DFT results

r2SCAN with semicore states run on low-density amorphous structure of InGaZnO₄ at 5.24 grams per cubic centimetre, O atom (bonded to 1 In, 1 Ga and 1 Zn at 1.79 to 2.06 Å), defect-free, melt-quenched sample 5 (remark: such values missed their lab check; a learned potential made the glass; the sign means little, as η is near 1) finished: quadrupole coupling C_Q of ¹⁷O = -4.00 MHz